DFT results

With harmonic phonons (r²SCAN+U, with PBEsol+U's Born charges), we obtain for Na₃CuCO₇P (space group P2₁/m, no. 11) a lowest optical phonon frequency at Γ from r2SCAN+U (negative if imaginary) of 73 cm^-1, a highest zone-centre mode frequency from r²SCAN+U, neglecting LO–TO splitting of 1539 cm^-1, a lowest phonon frequency at cell-doubling wave vectors (r2SCAN+U, negative if imaginary) of 7 cm^-1, a lowest phonon frequency ω_min in r2SCAN+U (negative if imaginary, otherwise set to 0) of 0 cm^-1, a phonon ω_max (r2SCAN+U) of 1582 cm^-1 and an average vibrational frequency from r2SCAN with a Hubbard U correction of 454 cm^-1.